Simulation summary

* bare (111)-oriented silver surface, ordered monolayer of the phosphonic acid C4H11O3P (R-PO(OH)2 → RPO3H* + ½ H2, R = butyl), packing density 3.97 molecules/nm², 2 per supercell: BEEF-vdW on rev-vdW-DF2 geometries (remark: this kind of calculation missed its lab check; such changes were mostly too negative) WF shift vs. uncoated substrate -0.39 eV
* the intermediate in the aqueous cleavage of the Si-H bond of SiHF2-H by water, 3 further explicit waters, in pure water, associative path; at this point: adduct: ωB97M-V/SMD//B3LYP-D4 (remark: a structure keeps a stray imaginary mode) Wiberg bond order between the central Si and the leaving H 0.85, IAO charge on the central Si atom 1.46 e, IAO charge on the leaving H -0.25 e, Wiberg bond order (WBO) of the new silicon–oxygen bond 0.64
* the reactant complex of the gas-phase ligand exchange Pt(CH3)3Cp + AlH3 → PtH(CH3)2Cp + AlH2(CH3), singlet: ωB97X-D3(BJ) entropy with respect to the infinitely separated reactants (298 K, 1 bar) -174.4 J/(mol K), length of the additional Pt-Al bond between the two reactants 2.81 angstrom, Pt-Al Mayer bond order (extra bond between the reactants) 0.24, length of the additional C-Al bond between the two reactants 2.12 angstrom, C-Al Mayer bond order (extra bond between the reactants) 0.54, Hirshfeld charge of the first reactant fragment 0.18 e
* electron-attachment-induced cleavage of vapor-phase TiOI2 into neutral TiOI and the atomic iodine anion: ωB97M-V//ωB97X-D3(BJ) (remark: not checked against measurements; unsure, as CCSD(T) disagrees) 0 K thermochemical limit for the reaction -0.21 eV
* amorphous indium gallium oxide with an atomic In:Ga ratio of 1:5, Ga atom (bonded to 4 O; 3.26 Å from the defect) at an O vacancy holding one H (charge -1; as H on metal; the missing O was bonded to 1 In and 3 Ga; nearest metals Ga at 1.5 Å, Ga at 2.1 Å, Ga at 2.1 Å, In at 2.3 Å and In at 3.5 Å): r2SCAN meta-GGA (remark: such values missed their lab check; a learned potential made the glass; metals trap two of the electrons, and in HSE06 such forms are almost never as stable as charge +1) nuclear quadrupole coupling constant C_Q of ⁷¹Ga 20.7 MHz, EFG asymmetry parameter η 0.68
* rutile SnO2 (space group No. 136), iron replacing tin (Fe_Sn), charge +1, spin 3/2, about D2h symmetry, nucleus: Sn with 6 O at 2.06 to 2.09 Å, 5.86 Å from the atom with the most spin, mean of 4 alike: r2SCAN on HSE06 geometries (remark: the ground state is unsure; the isotropic part lacks core polarization) isotropic ¹¹⁹Sn hyperfine coupling constant A_iso -2.05 MHz, ¹¹⁹Sn dipolar hyperfine coupling T (A∥ = a_iso + 2T) -0.43 MHz
* SiMeCl3 adsorbed on amorphous SiO2 with 4.1 OH per nm², coverage 0.69 per nm², intact: ωB97M-V//r2SCAN+rVV10 (remark: the same calculation in r2SCAN+rVV10 missed its lab check; one small patch, and a learned potential made the glass; the surface is metastable, as it has a lower form) ΔE_ads (negative means binding) -0.74 eV
* zinc blende GaP (space group No. 216), vacant phosphorus site (Vac_P), charge +2, spin 1/2, about C3v symmetry, nucleus: Ga with 4 P at 2.35 to 2.39 Å, 3.66 Å from the atom with the most spin, mean of 3 alike: HSE06 hybrid DFT (remark: this charge is never the stable one; the isotropic part lacks core polarization) smallest-magnitude principal value of the ⁶⁹Ga hyperfine tensor 12.2 MHz, gallium-69 hyperfine parameter along the principal axis of second-strongest coupling 12.6 MHz, ⁶⁹Ga A-tensor eigenvalue of largest magnitude 16.7 MHz
* the reaction AlHF* → AlF* + H* on Al/Rh-terminated RhAl(110): optB88-vdW//rev-vdW-DF2 (remark: this method puts whole depositions too far uphill; a bond is so stretched that an adsorbate may be little more than its pieces) surface reaction energy ΔE, each adsorbate in its own cell -0.14 eV
* two-atom system of uncharged P and Xe in free space, lowest-lying state found, measured from the free-atom dissociation limit: scalar-relativistic PBE0 (remark: not checked against measurements) two-body interaction energy at 2 Å separation 3.825 eV, two-body interaction energy at 2.2 Å separation 2.119 eV, two-body interaction energy at 2.4 Å separation 1.487 eV, two-body interaction energy at 2.6 Å separation 1.158 eV, two-body interaction energy at 2.8 Å separation 0.638 eV, two-body interaction energy at 3 Å separation 0.343 eV
* the reaction Al(CH2CHCH2)(N(CH3)2)2* → Al(N(CH3)2)2* + CH2CHCH2* on Al/Co-terminated CoAl(110): harmonic transition-state theory on RPBE//rev-vdW-DF2 (remark: the program warned about an electronic state) log10(k1/s⁻¹), forward step, T = 200 °C 9.0, log10(k1/s⁻¹), forward step, T = 300 °C 9.9, log10(k1/s⁻¹), forward step, T = 400 °C 10.5
* a-Y2O3, one H2O molecule, most stable site in a single supercell, center 2.45 Å from the nearest unperturbed host atom, shortest guest–host distance d(H–O) = 1.54 Å, static: r2SCAN+rVV10 (remark: a learned potential made the glass; for the intact gas, which may also react with the glass) overall charge on the molecule by Bader partitioning -0.11 e, length of the molecule's longest bond 1.034 angstrom, maximum atomic displacement of the glass 0.19 angstrom, strain energy E_strain of the host glass 0.43 eV
* an isolated pair of neutral Cr and Ru atoms, lowest electronic state found: scalar-relativistic r2SCAN highest occupied one-electron energy level at an internuclear separation of 1.2 Å -3.12 eV, highest occupied one-electron energy level at an internuclear separation of 1.3 Å -2.90 eV, highest occupied one-electron energy level at an internuclear separation of 1.4 Å -2.90 eV, highest occupied one-electron energy level at an internuclear separation of 1.5 Å -3.23 eV, highest occupied one-electron energy level at an internuclear separation of 1.6 Å -3.47 eV, highest occupied one-electron energy level at an internuclear separation of 1.8 Å -3.62 eV
* freestanding (101)-oriented nonpolar Pbcn HfO2 thin film with a thickness of 5 cation layers, hkl relative to a 4.9 Å × 5.7 Å × 5.2 Å cell, unpassivated: HSE06 on r2SCAN+rVV10 geometries (remark: this method missed its lab check; the k-mesh can miss a band edge) ionization energy (IE) from the bulk VBM to the mean vacuum level of the two faces 7.42 eV
* substitutional Zr_Hf defect at the (010) 180° domain wall of Pca2_1 HfO2, with the tetragonal pattern reversed and the polar layers in register, which is locally Pbca, at +1% biaxial strain across the polar axis, charge 0, defect at (0, 0, 0) of the non-polar parent's cell, one defect per 53 Å² of wall: r2SCAN+rVV10 minimum bond length at Zr in the minimum-energy configuration at the domain wall 2.05 angstrom, Bader partial charge of the zirconium atom at its most favorable site at the domain wall 2.70 e, shortest bond length of Zr in the energetically favoured domain 2.04 angstrom, Bader partial charge of the zirconium atom in its preferred domain 2.70 e
* Si(100)-(2×1) passivated with one H per dimer atom (two per dimer), etch step (*Ge)(*Si)(*SiH)SiF + HF(g) → (*Ge)(*SiH)SiF2 + *SiH (HF breaking the Si-Si back bond; Ge in place of one of the site's Si neighbours), 1.18 nm² slab cell: r2SCAN+rVV10 zero-point correction to the activation barrier from the adsorbed state -0.12 eV, ZPVE correction to the saddle-point energy relative to isolated reactants -0.05 eV, zero-point correction to the adsorption energy before reaction 0.07 eV, ΔZPE of reaction (separated reactants → product) 0.02 eV
* body-centred cubic molybdenum (100) surface carrying one sulfur adatom per surface cell, periodic surface cell of 159 Å²: r2SCAN + Boltzmann transport (remark: this method missed its lab check; the bare face reconstructs in this cell) surface diffuseness 1 − p (0 = fully specular) 0.719, thickness-normalized surface resistivity contribution, Δρ·t per surface, thick film 9.20 μΩ cm nm, σd (diffuse scattering, per defect) 13.6 Å², increase in ρt over the clean surface, normalized to 1 defect per nm² 1.74 μΩ cm nm
* bare AlN(10-10), band of the rock of CH3 bonded to N (mixed with the umbrella of CH3 bonded to Si; the highest in wavenumber of 4 such; one mode per cell) at the reacting site after the step SiMe3(NMe2) → SiMe3* + NMe2*, 0.9 nm² cell: DFT (PBEsol) (remark: the product may have lower forms) ω_harm 1220 cm-1
* amorphous indium zinc oxide with an atomic In:Zn ratio of 1:1, O atom (bonded to 1 In and 3 Zn; 2.95 Å from the defect) at interstitial H (charge -1; as a hydroxyl; nearest metals Zn at 2.4 Å, Zn at 2.4 Å, Zn at 2.5 Å, In at 2.7 Å and In at 3.0 Å): r2SCAN meta-GGA (remark: not checked against measurements; a learned potential made the glass; it may ionize in a larger cell; metals trap two of the electrons, and in HSE06 such forms are almost never as stable as charge +1; without the cell's charged background, about 0.2 eV higher per unit of positive charge; with the core hole its sign may differ) O 1s binding energy shift in the initial-state approximation, relative to the O mean in the pristine film -0.32 eV, initial-state contribution to the O 1s binding energy shift, referenced to the same atom with no defect present 0.10 eV
* low-density a-InGaZnO4 model with ρ = 4.75 g·cm⁻³, O atom (bonded to 1 In and 2 Ga at 1.82 to 2.26 Å), quenched, defect-free, sample ID 6: r2SCAN meta-GGA (remark: such values missed their lab check; a learned potential made the glass) electric quadrupole coupling constant C_Q of the O-17 nucleus 5.54 MHz, EFG asymmetry parameter η 0.42
* antipolar Pbca HfO2 co-doped with 3.12% Y and 3.12% Gd on the cation sublattice and charge-compensated by 1.56% vacancies on the O sublattice, fully relaxed, single Hf30YGdO63 SQS: HSE06 on r2SCAN+rVV10 geometries (remark: not checked against measurements; 4f levels left out) highest occupied level relative to that of the polar Pca2_1 phase, aligned at the anions -0.09 eV, CBM position referenced to the CBM of the polar Pca21 phase, using anion alignment 0.04 eV
* 4H-SiC, interstitial nitrogen (N_i), 4H polytype, neutral, 1 unpaired electron, 1e20 defects/cm³: r2SCAN + T-matrix and Boltzmann transport (remark: this method missed its lab check; leaves out scattering by the defect's spin or reorientation) average phonon-defect relaxation rate 1/τ at 2 THz, force-constant change only 0.17 ns⁻¹, average phonon-defect relaxation rate 1/τ at 3 THz, force-constant change only 1.1 ns⁻¹, average phonon-defect relaxation rate 1/τ at 4 THz, force-constant change only 4.7 ns⁻¹, average phonon-defect relaxation rate 1/τ at 6 THz, force-constant change only 66 ns⁻¹, average phonon-defect relaxation rate 1/τ at 8 THz, force-constant change only 100 ns⁻¹, average phonon-defect relaxation rate 1/τ at 12 THz, force-constant change only 66 ns⁻¹
* interstitial O2 molecule in amorphous In-Ga-Zn oxide (In:Ga:Zn = 3:2:1): HISS (remark: a learned potential made the glass; not checked against measurements, and a related check on crystals missed) standard deviation over sites beside voids of the effective correlation energy U 0.46 eV
* AlTiN2 (space group No. 141), O trapped at a vacancy of Al, O next to 2 Al and 3 Ti and 1 N, host N displaced off the lattice sites, including the vacancy's formation, O taken from O2 gas, removed Al referred to the pure element: PBEsol on rescaled r2SCAN geometries (remark: not checked against measurements; a site further from the vacancy may bind it more) E_sol (no ZPE) 2.18 eV, solution energy including r2SCAN zero-point energy 2.22 eV
* bcc Mo(001) / bcc W(001) junction, bottom-up, ≤ 0.3% lattice strain, aligned close-packed directions: r2SCAN + Landauer transport (remark: this method missed its lab check; an idealized interface; it has moments that may be an artifact) AR 0.250 fΩ m², average probability that an electron coming from the lower Mo is reflected 33.8 %, electron reflection coefficient R (mean), top W side incidence 7.15 %, areal Landauer conductance 0.8190 ×10¹⁵ S/m²
* gaseous Ni(allyl)2, name: bis(allyl)nickel: B2GP-PLYP-D3(BJ)//ωB97X-D3(BJ) (remark: not checked against measurements) adiabatic electron affinity (AEA) -0.43 eV, E(neutral) − E(anion) at the anion's equilibrium geometry 0.95 eV
* beta-Ga2O3, interstitial silver (Ag_i): DD-RSH-CAM (remark: a lower state may be missing; less sure for a partly filled d or f shell; the host's gap may be too wide; this method missed its lab check) trap level Et − Ev (3+/2+) 1.44 eV, trap depth Ec − Et (3+/2+) 4.30 eV, trap level Et − Ev (2+/1+) 1.90 eV, trap depth Ec − Et (2+/1+) 3.84 eV
* aqueous conversion of [Bi(C3H4N2)(H2O)7]³⁺ (dodecahedral, singlet, ligand bound by 1 ring N, protonated at ring N) to [Bi(C3H4N2)(H2O)6]³⁺ (pentagonal bipyramidal, singlet, ligand bound by 1 ring N, protonated at ring N), balanced by liquid water; ligand, in any protonation state: imidazole: LC-ωPBE-D3(BJ)/SMD//B3LYP-D4 with no outer waters (remark: not checked against measurements) standard free energy change ΔG° at 25 °C 2.5 kJ mol⁻¹
* a-InGaZnO (In:Ga:Zn = 4:2:3), In atom (bonded to 5 O; 3.35 Å from the defect) at an O vacancy (charge +2; the missing O was bonded to 1 In, 1 Ga and 1 Zn; nearest metals Zn at 2.2 Å, In at 2.2 Å, Ga at 2.3 Å, Zn at 3.3 Å and In at 3.4 Å): r2SCAN meta-GGA (remark: not checked against measurements; a learned potential made the glass; without the cell's charged background, about 0.2 eV higher per unit of positive charge; with the core hole its sign may differ) In 1s binding energy shift in the initial-state approximation, relative to the In mean in the pristine film 0.01 eV, initial-state contribution to the In 1s binding energy shift, referenced to the same atom with no defect present -0.24 eV
* pristine (0001) facet of β-phase Si3N4, C atom (in C2H3O; bonded to O and C, and to N of the surface) of reacted acetic acid (split into C2H3O (on N and Si) and OH (on Si)), coverage = 0.67/nm2: r2SCAN+rVV10 (remark: the surface is metastable, as it has a lower form; other products may be lower) d(C–O) 1.29 angstrom, length of the C–C bond 1.48 angstrom, C–N(surf) bond length 1.33 angstrom, height above the topmost non-hydrogen atom of the adsorbate-free surface 0.9 angstrom
* two-atom system of uncharged Y and Au in free space, lowest electronic state found, interaction energy divided by the bare nuclear Coulomb repulsion: scalar-relativistic r2SCAN (remark: not checked against measurements) screening function at r = 1.4 Å 0.00127, screening function at r = 1.5 Å 0.000859, screening function at r = 1.6 Å 0.000565, screening function at r = 1.8 Å 0.000202, screening function at r = 2 Å -1.18e-06, screening function at r = 2.2 Å -0.000113
* [MoF(OH)2(H2O)3](aq), six-coordinate octahedral, total spin 3/2: B3LYP-D4/C-PCM with no outer waters length of the Mo–F bond 2.019 angstrom, r(Mo-OH) 2.040 angstrom, shortest Mo–Ow bond distance 2.225 angstrom, maximum Mo–O distance to coordinated water 2.264 angstrom